Simulation summary

r2SCAN+rVV10 gives TiI₄(ads) on Si₀.₅Ge₀.₅(100)-(2×1)-H, with two H per dimer, one on each atom (coverage 0.82 per nm², intact) (remark: one random arrangement of the alloy) a shortest nonbonded distance from adsorbate Ti to surface H of 3.20 Å and a largest change in I-Ti bond length on adsorption of 0.006 Å.

r2SCAN+rVV10 predicts that TiCl₄ on Ge(111) terminated by one H atom per surface Ge atom (coverage 0.80 per nm², intact) (remark: the gap nearly closes, so it's sensitive to the cell and method) has a shortest nonbonded distance from adsorbate Ti to surface H of 2.74 Å and a largest change in Ti-Cl bond length on adsorption of 0.008 Å.